* intermetallic PtGa in P63/mmc: r2SCAN computed electronic band gap 0.00 eV [observed: PtGa (B20, P213): band gap = 0 eV (a metal, no gap)]
* In3GaO6 (indium gallium oxide) in Pna21: HSE06 computed electronic band gap 2.92 eV
* CaMgSnS4 in P2/m: HSE06 computed electronic band gap 2.17 eV
* ZnAgLiSiO4 in Pc: HSE06 computed electronic band gap 3.10 eV
* MgSr2O2Te in P4/mmm: HSE06 computed electronic band gap 2.31 eV
* KLa5C2Cl10 in P21/c: DD-r2SCANH with r2SCAN's spin-orbit coupling computed electronic band gap 3.64 eV
* HgGa2Se2 (mercury gallium selenide) in R-3m: DD-r2SCANH with spin-orbit coupling computed electronic band gap 2.02 eV
* Li2PdS (lithium palladium sulfide) in F-43m: HSE06 with spin-orbit coupling computed electronic band gap 0.08 eV
* Ti16NiPt16Ge16 in I-43m: HSE06 computed electronic band gap 1.22 eV
* BeAg2GeS4 in Pmn21: HSE06 computed electronic band gap 2.12 eV
* NiRb2TeO6 in P-3m1: B3LYP computed electronic band gap 3.26 eV
* Mg4Y5La3Te4Se12 in Pm: HSE06 computed electronic band gap 2.76 eV